DFT results

Compound	Case	Method	Remark	E_bind for (Sn_Hf–Oᵢ)⁴⁻ from Sn_Hf²⁻ + Oᵢ²⁻ (energy cost of separating the pair) [eV]
m-hafnium oxide	Sn-O pair (Sn_Hf–Oᵢ)	DFT (r2SCAN)	the host may rearrange around Sn_Hf–O_i(-4)	-0.14